monoclinic HfO2 (space group P21/c, monoclinic), Mg_Hf-H_i, charge 0, spin 1/2, about C1 symmetry, nucleus: O with 1 Mg at 2.13 Å and 3 Hf at 2.14 to 2.22 Å, 2.6 Å from the atom with the most spin by r²SCAN on HSE06 geometries (remark: this charge is never the stable one) → ¹⁷O NQCC 0.80 MHz, net unpaired spin inside the atomic Voronoi polyhedron 0.033 electrons
quartz (SiO2) (space group P3221, trigonal), Al_Si-N_O, charge 0, spin 1, about C1 symmetry, nucleus: O with 2 Si at 1.59 to 1.62 Å, 2.61 Å from the atom with the most spin by r²SCAN on HSE06 geometries → ¹⁷O NQCC -4.80 MHz, net unpaired spin inside the atomic Voronoi polyhedron 0.040 electrons
α-Al2O3 (space group R-3c), F on O's site next to a vacancy of Al, charge 0, spin 1, about C1 symmetry, nucleus: O with 3 Al at 1.87 to 1.94 Å, with the most spin, mean of 2 alike by r²SCAN on HSE06 geometries → ¹⁷O NQCC -11.5 MHz, net unpaired spin inside the atomic Voronoi polyhedron 0.705 electrons
wurtzite ZnO (space group P63mc), Ga on Zn's site next to a vacancy of Zn, charge 0, spin 1/2, about C1 symmetry, nucleus: O with 3 Zn at 2.00 to 2.01 Å, with the most spin by r²SCAN on HSE06 geometries → ¹⁷O NQCC -6.31 MHz, net unpaired spin inside the atomic Voronoi polyhedron 0.543 electrons